Calculated properties

With PBE, we obtain for GaInP2 (C2/m, monoclinic) a mean distance from the P site to its 8 nearest neighbours of 2.898 Å.